According to HSE06 on r²SCAN+rVV10 geometries, silicon-doped rocksalt GaN, dopant site fraction 12.5%, compensating cation-vacancy site fraction 4.17% (zero external stress, random alloy modelled by one Ga40Si6N48 SQS) (remark: the same calculation in r2SCAN+rVV10 missed its lab check) has a ΔE vs. wurtzite (B4) of 838.8 meV per formula unit.
According to HSE06 on r²SCAN+rVV10 geometries, layered hexagonal (held flat) GaN with Ca on 4.17% of the cation sites and Zr on 4.17% of the cation sites (stress-free, one quasi-random Ga44Ca2Zr2N48 cell) (remark: not checked against measurements) has a ΔE vs. wurtzite (B4) of 412.9 meV per formula unit.